We ran PBEsol on a neutral missing Zn atom in MoZn3 [Pm-3m, cubic] (calculated in a cell of 32 atoms) and found that its density of states within about 0.4 eV of the Fermi energy is 0.292 states/eV per atom.
We ran PBEsol on Fe13Ga3 [Amm2, orthorhombic] and found that its density of states within about 0.4 eV of the Fermi energy is 0.890 states/eV per atom, its spin polarization near the Fermi level is -18.38 % and its highest spin moment of any atom is 2.365 Bohr magnetons.
We ran LDA on Rh15IrPt20 [Cm, monoclinic] and found that its density of states within about 0.4 eV of the Fermi energy is 1.585 states/eV per atom.
We ran PBEsol on In-site Mn in indium monobismuthide (InBi) [P4/nmm, tetragonal] (on 1 of 16 sublattice sites) (remark: doubtful: it relaxed to a cell whose proportions differ from the given one's by over 8%) and found that its density of states within about 0.4 eV of the Fermi energy is 0.385 states/eV per atom, its spin polarization near the Fermi level is 0.06 %, its net spin magnetic moment per cell is 4.543 Bohr magnetons and its highest spin moment of any atom is 4.225 Bohr magnetons.